DFT results

According to MACE-MPA-0 (machine-learned potential), the (1 0 1) facet of L10 AgAu (P4/mmm, No. 123) (9.6 Å thick layer) has a surface energy of 0.68 J m⁻². At the r2SCAN+D3(BJ) level, Hf₄S₄TeSe₃ (P1, No. 1) shows a mean atomic volume of 24.7 Å3/atom. At the MACE-MPA-0+D3(BJ) (machine-learned potential) level, Hf₂ZrPb₃O₉ (Amm2, No. 38) shows a mean atomic volume of 14.6 Å3/atom. At the PBEsol level, an Au dopant on a Mg site in zinc-blende magnesium selenide (F-43m, No. 216) (substituted fraction x = 1/27) shows a net magnetic moment of the simulation cell (spin only) of 0.998 μ_B and a maximum spin magnetic moment on a single atom of 0.243 μ_B. At the PBE level, a (001) film of HfO2 (about 8 Å thick, with Zr for the outermost Hf) shows an E_vac − E_VBM of 5.06 eV. According to r2SCAN+D3(BJ)-ATM+SOC, a Sn dopant on a Ti site in Ti₂ZrHf₂N₅ (C2/m, No. 12) (substituted fraction x = 1/6) (remark: doubtful: it includes the strain energy of another functional's geometry) has a substitution energy of 6.33 eV. At the LDA level, a free-standing 2D crystal of graphite (carbon) (P6₃/mmc, No. 194) (1L) (remark: doubtful: the reference from which the result counts may be unsound) shows a cleaving energy of 0.14 J m⁻². According to SevenNet-l3i5 (machine-learned potential), CoPtNi (P3m1) has a K0 of 172 GPa. At the PBEsol level, P substituting for S in Hg4SeS3 (P-43m) (1 in 12) shows a lattice parameter along the a axis of 5.946 angstrom, an average distance from the dopant site to its 4 nearest neighbors of 2.445 angstrom and a relative change in volume per atom of -0.360 %. According to MACE-MPA-0 (machine-learned potential), an In dopant on a Si site (next to 1 Nb, 5 Si, 1 Ta and 3 Ti) in TiNbTaSi₆ (P2, No. 3) (substituted fraction x = 1/24) has a substitution energy of 2.14 eV. At the PBE level, a film, in (11-20) orientation, of tantalum(III) nitride (about 9 Å thick, with vanadium in place of the outermost tantalum) shows a net spin moment of 0.27 μB per atom. According to LDA, a neutral Pd-on-Hg antisite defect in Pd₂SbHg (Fm-3m, No. 225) (32-atom supercell, referenced to the pure elements) (remark: doubtful) has a ΔEf of -0.33 eV. According to PBEsol, the (0 1 0) facet of W₃Ge₂Si₄ (Fmm2, No. 42) (6.9 Å thick layer) has a WF of 4.40 eV. According to r2SCAN, the (1 1 0) facet of B1 strontium monoselenide (13.2 Å thick layer) has a theoretical band gap Eg of 2.35 eV. Experiment gives bulk SrSe (NaCl structure, Fm-3m) a band gap of 3.81 eV (2 K, indirect, X-Gamma). At the rev-vdW-DF2 level, a free-standing 2D crystal of CdI2-type iron diiodide (4-layer stack) shows a WF of 5.15 eV. At the HSE06 level, a neutral O-site vacancy (site 1 of 2) in GaInSc₂O₆ (R3, No. 146) (40-atom supercell) shows a theoretical largest eigenvalue gap in the neighborhood of the Fermi level of 3.204 eV and a theoretical highest occupied to lowest unoccupied eigenvalue gap of 3.204 eV.